Simulation summary

## rhombohedral Sc4AgIn2Ga intermetallic (R-3m), (10-10) face, 5.6 Å film
WC results
remark: doubtful: it includes the strain energy of another functional's geometry
γ_surf: 1.40 J/m^2